We ran r2SCAN on FrH2AsO4 (space group Fdd2) and found that its hole mass (along b) is 7.2 m_e, its hole mass (along c) is 9.9 m_e and its hole mass (along a) is 21 m_e. We ran r2SCAN+U on ZrCrSbO6 (space group P42nm) and found that its hole mass (in the ab plane) is 12 m_e and its hole mass (along c) is 47 m_e. We ran r2SCAN+rVV10 on C5H5N9 (space group P-1) and found that its hole mass (at 25° from [111]) is 4.8 m_e, its hole mass (at 28° from the normal to the ac plane) is 14 m_e and its hole mass (at 17° from [10−1]) is 25 m_e. We ran r2SCAN on AlTcSi (space group P4/nmm) and found that its hole mass (in the ab plane) is 0.38 m_e. We ran r2SCAN+U on Rh3CoNa4O8 (space group R-3m) and found that its hole mass (in the ab plane) is 3.6 m_e and its hole mass (along c) is 5.9 m_e. We ran r2SCAN+rVV10 on chalcostibite CuSbS2 (space group Pnma) and found that its hole mass (along b) is 2.0 m_e, its hole mass (along a) is 2.0 m_e and its hole mass (along c) is 3.4 m_e. We ran r2SCAN+rVV10 on BiOS (space group I4/mmm) and found that its hole mass (in the ab plane) is 0.38 m_e and its hole mass (along c) is 1.2 m_e. When ordered Cs0.5K0.5CuI2 (space group I222) is calculated with r2SCAN+rVV10, the hole mass (along c) is 5.1 m_e, the hole mass (along b) is 7.7 m_e and the hole mass (along a) is 10 m_e. We ran r2SCAN on AgYCaSe3 (space group Cmcm) and found that its hole mass (along c) is 0.36 m_e, its hole mass (along a) is 1.4 m_e and its hole mass (along b) is 1.9 m_e. When TiCa2O4 (space group Pnma) is calculated with r2SCAN, the hole mass (along b) is 1.7 m_e, the hole mass (along c) is 4.2 m_e and the hole mass (along a) is 35 m_e. When C12H8N4NiO2 (space group P21/c) is calculated with r2SCAN+rVV10, the hole mass (normal to the bc plane) is 2.2 m_e, the hole mass (along c) is 30 m_e and the hole mass (along b) is 31 m_e. We ran r2SCAN on ScAgSe2 (space group R3m) and found that its hole mass (in the ab plane) is 0.43 m_e and its hole mass (along c) is 0.89 m_e. When GdTbO2Br2 (space group P4mm) is calculated with r2SCAN+rVV10, the hole mass (in the ab plane) is 2.2 m_e and the hole mass (along c) is 1.3 m_e. When KAsP2O8 (space group R-3) is calculated with r2SCAN, the hole mass (in the ab plane) is 4.2 m_e and the hole mass (along c) is 2.4 m_e. When BaB2S4 (space group Cccm) is calculated with r2SCAN, the hole mass (along b) is 0.76 m_e, the hole mass (along a) is 1.1 m_e and the hole mass (along c) is 1.2 m_e. We ran r2SCAN+rVV10 on C7H6AgF3N4O3S (space group P21) and found that its hole mass (along c) is 1.6 m_e and its hole mass (along b) is 11 m_e. We ran r2SCAN on zircon-type VLaO4 and found that its hole mass (in the ab plane) is 2.1 m_e and its hole mass (along c) is 3.5 m_e. We ran r2SCAN+rVV10 on Ba8RhP3Br4 (space group R-3m) and found that its hole mass (in the ab plane) is 3.4 m_e and its hole mass (along c) is 5.1 m_e. When PuPaCa2O8 (space group Cmmm) is calculated with r2SCAN, the hole mass (along a) is 0.66 m_e, the hole mass (along c) is 7.8 m_e and the hole mass (along b) is 22 m_e. When GaBaAs (space group P3m1) is calculated with r2SCAN+rVV10, the hole mass (in the ab plane) is 0.30 m_e and the hole mass (along c) is 0.47 m_e. When PdKRbCl4 (space group Pmmm) is calculated with r2SCAN+rVV10, the hole mass (along a) is 1.4 m_e and the hole mass (along b) is 18 m_e. We ran r2SCAN+U+rVV10 on MnK2CsBr5 (space group I4/mcm) and found that its hole mass (in the ab plane) is 6.2 m_e and its hole mass (along c) is 2.3 m_e. We ran r2SCAN+rVV10 on Re2Tl3OCl10 (space group I4/mmm) and found that its hole mass (in the ab plane) is 10 m_e and its hole mass (along c) is 1.6 m_e. We ran r2SCAN on Cr2Cs3O8H (space group C2/m) and found that its hole mass (along c) is 4.4 m_e. When NbCa3As3O (space group Pnma) is calculated with r2SCAN, the hole mass (along a) is 0.92 m_e, the hole mass (along b) is 3.4 m_e and the hole mass (along c) is 3.6 m_e. When PdLi8O6 (space group R-3) is calculated with r2SCAN, the hole mass (in the ab plane) is 3.5 m_e and the hole mass (along c) is 3.4 m_e. When MnTl3NaCl6 (space group R-3c) is calculated with r2SCAN+U+rVV10, the hole mass (in the ab plane) is 2.8 m_e and the hole mass (along c) is 8.1 m_e. We ran r2SCAN+rVV10 on Sc2YRb3Se6 (space group C2/m) and found that its hole mass (along a) is 0.47 m_e, its hole mass (along b) is 0.48 m_e and its hole mass (normal to the ab plane) is 4.0 m_e. When SrMnSeO6 (space group P312) is calculated with r2SCAN+U, the hole mass (in the ab plane) is 17 m_e and the hole mass (along c) is 18 m_e. We ran r2SCAN on Cr2ScK3Se6 (space group C2/m) and found that its hole mass (along a) is 0.90 m_e, its hole mass (along b) is 0.92 m_e and its hole mass (normal to the ab plane) is 5.2 m_e. When LaCaNaF6 (space group P3) is calculated with r2SCAN, the hole mass (in the ab plane) is 9.1 m_e and the hole mass (along c) is 7.2 m_e. When CuO (space group P42/mmc) is calculated with r2SCAN, the hole mass (in the ab plane) is 1.7 m_e and the hole mass (along c) is 1.2 m_e. Experimentally, CuO (monoclinic, C2/c) has a hole mass of 0.5 m_e (polycrystal, 4.2 K, polaron mass, photoexcited holes, 35 GHz, cyclotron resonance).